Calculated properties

Within r2SCAN+rVV10, Ag16CuZn7Sn8Te8S24 (Cm) is found to have a bulk modulus of 59 GPa.

Within r2SCAN, zirconium iron silicide (ZrFe3Si2) (C2/m) is found to have a bulk modulus of 156 GPa.

Within r2SCAN, Gd3Pd6Ga2 (Im-3m) is found to have a bulk modulus of 103 GPa.

Within r2SCAN, intermetallic Mg8Au6Al (R-3) is found to have a bulk modulus of 78 GPa.

Within r2SCAN+rVV10, Cu2S2SiTe2Zn (Fmm2) is found to have a bulk modulus of 70 GPa.

Within LDA, Mn5Si3-type Si3Zr5 is found to have a bulk modulus of 142 GPa.

Cl4Cs6O (R-3c) was studied in r2SCAN, where its bulk modulus equals 13 GPa.

Within r2SCAN+rVV10, tantalum iron phosphide (TaFeP) (Pnma) is found to have a bulk modulus of 291 GPa.

Within r2SCAN+rVV10, lithium palladium bromide (Li2PdBr4) (C2/m) is found to have a bulk modulus of 22 GPa.

Within r2SCAN, Ag16Cu8P7Se32Tc (P1) is found to have a bulk modulus of 42 GPa.

intermetallic La6Ir3Ag (P2_1/m) was studied in r2SCAN, where its bulk modulus equals 51 GPa.

Within r2SCAN, Mg2O6SbSc (R3) is found to have a bulk modulus of 172 GPa.

intermetallic CrNi6Cu (P4/mmm) was studied in r2SCAN, where its bulk modulus equals 196 GPa.

Within r2SCAN, Pd7Sn4 (P3121) is found to have a bulk modulus of 136 GPa.

intermetallic PuIn5 (Cmmm) was studied in r2SCAN, where its bulk modulus equals 51 GPa.

nickel molybdenum nitride (NiMo17N36) (R3m) was studied in r2SCAN, where its bulk modulus equals 336 GPa.